First-principles data

Crystal	Space group	System	Method	Nearest-neighbor Ba-N distance (charge state +3) [Å]	Displacement of Ba from the lattice site in charge state +3 [Å]	Nearest-neighbor Ba-N distance (charge state +2) [Å]	Displacement of Ba from the lattice site in charge state +2 [Å]	Nearest-neighbor Ba-N distance (charge state 0) [Å]	Displacement of Ba from the lattice site in charge state 0 [Å]
Al7BN8	Cm, no. 8	barium dopant on an aluminum site, ordered alloy, Wyckoff position 4b, coordinated by 4 N at an average distance of 1.90 Å	r²SCAN	2.42	0.85	2.40	0.82	2.32	0.27